Within r2SCAN-D4//ωB97X-D3(BJ), gaseous ZnCl2(NH3) (name: amminedichlorozinc) (remark: not checked against measurements) is found to have an ionization energy without geometry relaxation of 10.01 eV, an IP_ad of 9.68 eV, an E(neutral) − E(anion) with both at the neutral equilibrium geometry of 0.26 eV, an AEA of 0.54 eV and a first VDE of the corresponding monoanion of 1.86 eV. gaseous ReO2F (name: fluorodioxorhenium) was studied in ωB97M-V//ωB97X-D3(BJ) (remark: not checked against measurements), where its ionization energy without geometry relaxation equals 10.45 eV, its IP_ad equals 10.29 eV, its E(neutral) − E(anion) with both at the neutral equilibrium geometry equals 1.92 eV and its AEA equals 2.25 eV. Within CCSD(T)//ωB97X-D3(BJ), gaseous As(NH2)2 (name: diamidoarsenic) (remark: not checked against measurements) is found to have an ionization energy without geometry relaxation of 6.97 eV, an IP_ad of 6.35 eV, an AEA of 0.66 eV and a first VDE of the corresponding monoanion of 0.98 eV. Within PBE0-D3(BJ)//ωB97X-D3(BJ), gaseous Ni(O2CH)2 (name: bis(formato)nickel) (remark: not checked against measurements; a ground state's spin is unsure) is found to have an ionization energy without geometry relaxation of 10.57 eV, an IP_ad of 9.67 eV, an E(neutral) − E(anion) with both at the neutral equilibrium geometry of 1.03 eV and an AEA of 1.84 eV. gaseous W(CO)4 (name: tetracarbonyltungsten) was studied in ωB97M-V//ωB97X-D3(BJ) (remark: not checked against measurements), where its ionization energy without geometry relaxation equals 8.03 eV, its E(neutral) − E(anion) with both at the neutral equilibrium geometry equals 1.71 eV, its AEA equals 1.85 eV and its first VDE of the corresponding monoanion equals 1.99 eV. gaseous SnCl2(NH3) (name: amminedichlorotin) was studied in B2GP-PLYP-D3(BJ)//ωB97X-D3(BJ) (remark: not checked against measurements), where its ionization energy without geometry relaxation equals 9.23 eV, its IP_ad equals 8.79 eV, its EA (adiabatic, anion made up of loosely associated fragments) equals 0.92 eV and its VDE (anion optimizes to a loose complex of fragments) equals 1.93 eV. gaseous MnH (name: manganese monohydride) was studied in CCSD(T)//ωB97X-D3(BJ) (remark: not checked against measurements; a ground state's spin is unsure), where its ionization energy without geometry relaxation equals 7.12 eV, its IP_ad equals 7.05 eV, its E(neutral) − E(anion) with both at the neutral equilibrium geometry equals 0.79 eV and its AEA equals 0.81 eV. gaseous Zn(tBu) (name: (tert-butyl)zinc) was studied in r2SCAN-D4//ωB97X-D3(BJ) (remark: not checked against measurements), where its ionization energy without geometry relaxation equals 6.80 eV, its IP_ad equals 6.64 eV, its E(neutral) − E(anion) with both at the neutral equilibrium geometry equals 0.70 eV, its AEA equals 0.78 eV and its first VDE of the corresponding monoanion equals 0.85 eV. Within r2SCAN-D4//ωB97X-D3(BJ), gaseous SOF3 (name: trifluorooxosulfur) (remark: not checked against measurements) is found to have an ionization energy without geometry relaxation of 11.52 eV, an IP_ad of 8.89 eV, an E(neutral) − E(anion) with both at the neutral equilibrium geometry of 2.31 eV and a first VDE of the corresponding monoanion of 4.90 eV. Within PBE0-D3(BJ)//ωB97X-D3(BJ), gaseous ZnClBr (name: bromochlorozinc) is found to have an ionization energy without geometry relaxation of 10.79 eV. Within ωB97M-V//ωB97X-D3(BJ), gaseous SnCl2(OH2) (name: aquadichlorotin) (remark: not checked against measurements) is found to have an ionization energy without geometry relaxation of 9.74 eV, an IP_ad of 9.13 eV, an E(neutral) − E(anion) with both at the neutral equilibrium geometry of 0.26 eV, an EA (adiabatic, anion made up of loosely associated fragments) of 1.38 eV and a VDE (anion optimizes to a loose complex of fragments) of 2.13 eV. gaseous MnS (name: manganese monosulfide) was studied in PBE0-D3(BJ)//ωB97X-D3(BJ) (remark: not checked against measurements), where its ionization energy without geometry relaxation equals 8.14 eV, its IP_ad equals 8.06 eV and its E(neutral) − E(anion) with both at the neutral equilibrium geometry equals 1.64 eV. gaseous Al(O2CH)2 (name: bis(formato)aluminium) was studied in CCSD(T)//ωB97X-D3(BJ) (remark: not checked against measurements), where its ionization energy without geometry relaxation equals 7.62 eV, its IP_ad equals 6.08 eV, its E(neutral) − E(anion) with both at the neutral equilibrium geometry equals 0.52 eV, its adiabatic electron affinity (anion optimises to a rearranged structure) equals 1.58 eV and its E(neutral) − E(anion) at the rearranged anion geometry equals 3.27 eV. Within r2SCAN-D4//ωB97X-D3(BJ), gaseous ZrF(NH2) (name: amidofluorozirconium) (remark: not checked against measurements; a ground state's spin is unsure) is found to have an ionization energy without geometry relaxation of 6.75 eV, an IP_ad of 6.46 eV, an E(neutral) − E(anion) with both at the neutral equilibrium geometry of 0.56 eV and an AEA of 0.57 eV. Within B2GP-PLYP-D3(BJ)//ωB97X-D3(BJ), gaseous Co(EtCp)H (name: (ethylcyclopentadienyl)hydridocobalt) (remark: not checked against measurements) is found to have an ionization energy without geometry relaxation of 8.23 eV, an adiabatic ionisation potential (AIP) for forming the rearranged cation of 6.92 eV, an E(neutral) − E(anion) with both at the neutral equilibrium geometry of 1.22 eV, an AEA of 1.41 eV and a first VDE of the corresponding monoanion of 1.41 eV. Within r2SCAN-D4//ωB97X-D3(BJ), gaseous Ni(EtCp)F (name: (ethylcyclopentadienyl)fluoronickel) (remark: not checked against measurements) is found to have an ionization energy without geometry relaxation of 8.13 eV and an IP_ad of 7.84 eV. gaseous BMe(NMe3) (name: methyl(trimethylamine)boron) was studied in PBE0-D3(BJ)//ωB97X-D3(BJ) (remark: not checked against measurements), where its ionization energy without geometry relaxation equals 5.59 eV and its IP_ad equals 5.03 eV. Within B2GP-PLYP-D3(BJ)//ωB97X-D3(BJ), gaseous PMe (name: methylphosphorus) (remark: not checked against measurements) is found to have an ionization energy without geometry relaxation of 9.00 eV, an IP_ad of 8.82 eV, an E(neutral) − E(anion) with both at the neutral equilibrium geometry of 0.45 eV, an AEA of 0.52 eV and a first VDE of the corresponding monoanion of 0.53 eV. gaseous [MgBr2]2 (name: magnesium dibromide dimer) was studied in ωB97M-V//ωB97X-D3(BJ), where its ionization energy without geometry relaxation equals 10.39 eV. Within B2GP-PLYP-D3(BJ)//ωB97X-D3(BJ), gaseous MoCl2Br (name: bromodichloromolybdenum) (remark: not checked against measurements) is found to have an ionization energy without geometry relaxation of 8.86 eV, an IP_ad of 8.71 eV, an E(neutral) − E(anion) with both at the neutral equilibrium geometry of 1.79 eV, an AEA of 2.47 eV and a first VDE of the corresponding monoanion of 3.07 eV. Within ωB97M-V//ωB97X-D3(BJ), gaseous InMe2(nBu) (name: butyldimethylindium) (remark: not checked against measurements) is found to have an ionization energy without geometry relaxation of 8.56 eV, an IP_ad of 7.49 eV, an AEA of 0.25 eV and a first VDE of the corresponding monoanion of 0.99 eV. Within ωB97M-V//ωB97X-D3(BJ), gaseous SO(OH)2 (name: sulfurous acid) is found to have an ionization energy without geometry relaxation of 11.07 eV and an IP_ad of 10.33 eV. gaseous ZnMe(CH2SiMe3) (name: methyl(trimethylsilylmethyl)zinc) was studied in ωB97M-V//ωB97X-D3(BJ), where its ionization energy without geometry relaxation equals 8.99 eV. Within CCSD(T)//ωB97X-D3(BJ), gaseous RuO3F (name: fluorotrioxoruthenium) (remark: not checked against measurements; a large triples correction) is found to have an ionization energy without geometry relaxation of 10.12 eV and an IP_ad of 10.01 eV.